1. ordered Cd0.6Zn0.4S0.6Se0.4 (space group Imm2), (100) surface, 8.1-Å-thick slab: r2SCAN+rVV10 ionization potential 6.0 eV
2. Hf3S3Se2Te, two-dimensional crystal: r2SCAN ionization potential 5.8 eV
3. YbCeSe3 (space group Cmcm), (110) surface, 15.2-Å-thick slab: MS0 (remark: 4f levels left out) ionization potential 5.0 eV
4. PbSnSe2 (space group P4/nmm), (001) surface, 12.1-Å-thick slab: r2SCAN ionization potential 3.9 eV
5. In2Ga2BAs5 (space group Cm), (010) surface, 5.9-Å-thick slab: HSEsol ionization potential 5.4 eV
6. ordered W0.5Mo0.5S2, neutral S antisite on the W site in a sheet, 24-atom simulation cell: SCAN+rVV10 ionization potential 5.7 eV
7. InSiS3, two-dimensional crystal: PBEsol ionization potential 6.0 eV
8. LuOBr (space group R-3m), two-dimensional crystal, number of layers: 2: HSE06+D3 ionization potential 8.0 eV
9. Ba2AuN (space group R3m), (11-20) surface, 7.9 Å film: PBEsol+D3(BJ) ionization potential 2.1 eV
10. Li2S (space group Pnma), (010) surface, 7.5-Å-thick slab: PBEsol ionization potential 4.8 eV
11. Rb2CuAuCl6 (space group I4/mmm), (100) surface, 3.5-Å-thick slab: HSE06 ionization potential 6.5 eV
12. KZn4P3 (space group R-3m), (11-20) surface, 10.0 Å film: HSE06 ionization potential 4.6 eV
13. InSbSnS (space group R3m), (11-20) surface, 9.5-Å-thick slab: LDA ionization potential 4.7 eV
14. LaPtSbO6 (space group P312), (11-20) surface, 10.5-Å-thick slab: r2SCAN+rVV10 ionization potential 6.1 eV
15. Cd2Zn2S3Te (space group R3m), (11-20) surface, 4.0 Å film: r2SCAN ionization potential 6.1 eV
16. Sr2NF, (001)-oriented film, approximately 13 Å thick, with Cl on the outermost F sites: HISS+SOC ionization potential 3.9 eV
17. ScSiSe3, two-dimensional crystal: r2SCAN+D3(BJ) ionization potential 6.5 eV
18. Na2CN2 (space group C2/m), (010) surface, 19.8 Å film: r2SCAN+rVV10 ionization potential 4.5 eV
19. ordered Cd0.75Zn0.25S0.75Te0.25 (space group Cm), (010) surface, 10.3-Å-thick slab: r2SCAN ionization potential 5.9 eV
20. RbZnP (space group P-6m2), (11-20) surface, 10.1-Å-thick slab: PBEsol ionization potential 3.5 eV
21. Fr2NbSeBr5 (space group I4mm), (100) surface, 15.1 Å film: r2SCAN ionization potential 6.3 eV
22. NbS2F2 (space group P-1), two-dimensional crystal, 1 monolayer: r2SCAN+D3(BJ)-ATM+SOC ionization potential 5.7 eV
23. NaAsS2 (space group C2/c), (001) surface, 11.0-Å-thick slab: HSE12 ionization potential 5.8 eV
24. SrSeO3 (space group Pnma), (100) surface, 6.2-Å-thick slab: TM ionization potential 5.7 eV